DFT results

[HSE06 on r2SCAN geometries] amorphous InGaZnO4, O atom (bonded to 1 In and 3 Zn; 3.30 Å from the defect) at an O vacancy holding one H (charge +1; as H on metal; the missing O was bonded to 1 In and 3 Zn; nearest metals Zn at 1.9 Å, Zn at 2.0 Å, In at 2.0 Å, Zn at 2.8 Å and Zn at 3.3 Å) (remark: such values missed their lab check; a learned potential made the glass; includes a lasting rearrangement of the glass; the sign means little, as η is near 1): ¹⁷O quadrupolar coupling constant C_Q = -2.56 MHz
[LAK on r2SCAN geometries] amorphous In-Ga-Zn-O (In:Ga:Zn = 1:3:2), O atom (bonded to 1 In, 1 Ga and 1 Zn at 1.84 to 2.05 Å), defect-free, quenched sample 5 (remark: such values missed their lab check; a learned potential made the glass; the sign means little, as η is near 1): ¹⁷O quadrupolar coupling constant C_Q = 4.28 MHz